{"formula": "CaAu3Al3", "sg": "P21/m, No. 11", "xc": "r2SCAN", "D(EF) [per eV per atom]": 0.36}
{"formula": "LaCrN2", "sg": "Cmce, No. 64", "xc": "r2SCAN", "D(EF) [per eV per atom]": 0.39}
{"formula": "Hf3Ti2In4", "sg": "C2/m", "xc": "r2SCAN", "D(EF) [per eV per atom]": 0.50}
{"formula": "Ti2Nb2Ir", "sg": "I4/mmm", "xc": "r2SCAN", "D(EF) [per eV per atom]": 0.80}